First-principles data

formula; space group; system; method; remark; result
NiSi; Pnma; O trapped at a vacancy of Si, O next to 1 Si and 3 Ni; PBEsol on rescaled r²SCAN geometries; not checked against measurements; "ZPE-uncorrected E_bind(O_i–vacancy) with attraction taken as positive 1.10 eV; trapping energy of interstitial oxygen at the vacancy (positive if trapping is favourable, including r2SCAN zero-point energy) 1.11 eV"
Te/Te-interfaced GaSe-type Ga2SeTe bilayer, atomic planes Se-Ga-Ga-Te-Te-Ga-Ga-Se from the bottom, sliding AbbA BccB to AbbA CaaC; -; atomic planes listed from the bottom, A/B/C for anions and a/b/c for cations; optB86b-vdW; not checked against measurements; "fixed lattice constant (a = a_monolayer) 3.935 Å; electrostatic potential step change (top − bottom, in vacuum) 73.1 mV; switchable 2D polarisation (half the magnitude of the change in vertical dipole per unit area) 0.323 pC/m; single-layer 2D elastic constant C11 65.1 N/m; single-layer 2D elastic constant C12 14.3 N/m"